DFT results

crystal, space group, functional, electronic density of states near the Fermi level (within about 0.2 eV) [states/eV per atom]
C2GePb2, "R3m, No. 160", rev-vdW-DF2, 0.281